| Crystal | Symmetry | System | Method | Remark | Highest phonon wavenumber at q = 0 (without LO–TO splitting) [cm⁻¹] |
|---|---|---|---|---|---|
| tetragonal In<sub>2</sub>Cu<sub>2</sub>Sn<sub>3</sub> | I4/mmm, No. 139 | - | PET-OMat-S (machine-learned potential) | without LO-TO splitting | 113 |
| Co2PtNi | P4/mmm | - | EAM (force field) | without LO-TO splitting | 282 |
| InAl4Sb2As3 | I-4m2 | - | SevenNet-0 (machine-learned potential) | without LO-TO splitting | 317 |
| hexagonal CsSnSb | P6<sub>3</sub>mc, No. 186 | - | DFT-PBEsol | without LO-TO splitting | 166 |
| V2MnPd9 | P4/mmm | - | PET-OMat-S (machine-learned potential) | without LO-TO splitting | 210 |
| cubic PuRh<sub>3</sub> | Pm-3m, No. 221 | +3.6% biaxial strain in the (111) plane, other dimensions held | DFT-r2SCAN | without LO-TO splitting | 151 |
| rhombohedral CH<sub>6</sub>F<sub>6</sub>N<sub>3</sub>As | R-3m, No. 166 | at 4.5 GPa | rVV10 | without LO-TO splitting | 3598 |
| monoclinic LiCdAlTe<sub>3</sub> | Cm, No. 8 | - | DFT-PBEsol | without LO-TO splitting | 358 |
| hexagonal Cr<sub>4</sub>AuGeC<sub>2</sub> | P-6m2, No. 187 | - | DFT-HSE06 | without LO-TO splitting | 685 |
| cubic WAlF<sub>6</sub> | Fm-3m, No. 225 | - | MACE-MPA-0 (machine-learned potential) | without LO-TO splitting | 625 |
| hexagonal La<sub>2</sub>AsTe | P6<sub>3</sub>/mmc, No. 194 | - | DFT-PBEsol | without LO-TO splitting | 176 |
| rhombohedral TiNb<sub>5</sub>Ge<sub>3</sub> | R3, No. 146 | - | PET-OMat-S (machine-learned potential) | without LO-TO splitting | 279 |